First-principles data

Na<sub>4</sub>BaAsP (R3m)
functional: r²SCAN+rVV10
cell volume per atom: 26 Å3/atom

KLaS<sub>2</sub> (P6<sub>3</sub>/mmc), temperature: 300
functional: Boltzmann equation in PET-MAD, on a structure that the potential relaxed and DFT didn't
relative coherence contribution to the lattice thermal conductivity at room temperature (BTE, machine-learned potential): 2 %
MLIP-BTE ratio of four-phonon to total scattering for heat-conducting modes at room temperature: 7 %
mean free path above which phonons carry half of the heat at room temperature (Boltzmann transport, machine-learned potential): 22.5 nm

NaOH (Pbcm)
functional: r²SCAN, harmonic
lowest Γ-point optical phonon frequency (r2SCAN, negative if imaginary): 116 cm^-1
max. phonon frequency at q = 0 (r2SCAN, without NAC): 3730 cm^-1
lowest wavenumber of the cell-doubling phonons calculated with r2SCAN (negative if imaginary): 89 cm^-1
largest-magnitude imaginary frequency in the r2SCAN phonon spectrum (shown as negative, 0 if none): 0 cm^-1
phonon cutoff frequency from r2SCAN: 3744 cm^-1
⟨ω<sub>ph</sub>⟩ (r2SCAN): 715 cm^-1

LaBrCl (I4mm)
functional: r²SCAN+rVV10
cell volume per atom: 27 Å3/atom

NiSiTe (F-43m), wavelength: 633, thickness: 10
functional: PBEsol, from the optical spectrum
ħω_p (Drude): 2.26 eV

KTlMg2F6 (Fm-3m)
functional: a learned potential, Reuss's bound at 300 K, on a structure that the potential relaxed and DFT didn't
MLFF Reuss bound on the bulk modulus at room temperature: 73.8 GPa

BaAg<sub>2</sub>GeSi (I4mm)
functional: r2SCAN meta-GGA
e-ph-limited resistivity at room temperature, minimised over current direction: 12.78 micro-ohm cm
maximum-to-minimum directional resistivity ratio: 1.71
ρ<sub>ph</sub>(77 K) from Ziman's formula with r2SCAN: 3.11 micro-ohm cm
r2SCAN phonon-limited TCR at room temperature: 0.358 % per K
Drude relaxation time at room temperature (r2SCAN): 10.6 fs
r2SCAN plasma frequency: 5.10 eV

TaMoAs<sub>2</sub> (P-6m2)
functional: phonons alone in r²SCAN, at 300 K
electronic mean free path ℓ at room temperature calculated with r²SCAN: 6.4 nm